Computed values

Q: What does r²SCAN give for an isolated sheet of Ga3 Se2 Te1?
A: The E_mix (reference: GaTe and GaSe sheets of the same type) is 9.951 meV atom⁻¹.

Q: What does SevenNet-0 (machine-learned potential) give for an isolated sheet of Ga2 Se1 Te1?
A: The E_mix (reference: GaTe and GaSe sheets of the same type) is 1.414 meV atom⁻¹.

Q: What does PBE+D3(BJ) give for an isolated sheet of Ga4 Se3 Te1 (remark: doubtful: it includes the strain energy of another functional's geometry)?
A: The E_mix (reference: GaTe and GaSe sheets of the same type) is 12.28 meV atom⁻¹.